formula & space group & case & method & remark & result \\
\hline
hexagonal Cu$_{5}$Si & P$\bar{6}$2m & neutral copper vacancy (next to 10 Cu and 2 Si), 36-atom cell, Si-rich & DFT (LDA) & doubtful: it includes the strain energy of another functional's geometry & defect formation energy 1.40 eV \\
Al2S3 & C2/m & (100) surface, 7.4 Å film & MACE-MPA-0+D3(BJ) (machine-learned potential) & - & surface energy 0.36 J/m2 \\
hexagonal Sc$_{3}$Sn$_{2}$Si$_{3}$ & P$\bar{6}$2m & - & OFR2 & doubtful: it includes the strain energy of another functional's geometry & energy of formation -0.43 eV/atom \\
ScAgP2O7 & C2 & neutral P vacancy, 33-atom cell & DFT (r2SCAN) & - & theoretical widest gap near the Fermi level 2.292 eV; theoretical gap between filled and empty levels 0.663 eV \\
rhombohedral LaAgSeTe (11$\bar{2}$0) surface & R$\bar{3}$m & 11.8 Å film & mBEEF & - & ionization energy 4.85 eV \\
cubic PtAg$_{3}$ & Pm$\bar{3}$m & zinc incorporated on the platinum sublattice, 1 in 8 & DFT (PBEsol) & - & density of states within about 0.4 eV of the Fermi level 0.279 states/eV per atom \\
hexagonal La$_{3}$AgAl$_{3}$Ge$_{2}$ & P$\bar{6}$2m & - & DFT (r2SCAN) & - & energy of formation -0.64 eV/atom \\
rhombohedral SrSc$_{2}$FeO$_{6}$ & R$\bar{3}$ & - & OFR2 & - & density of states within about 0.4 eV of the Fermi level 0.231 states/eV per atom; spin polarisation near the Fermi level -97.65 %; largest spin moment on one atom 1.810 μB \\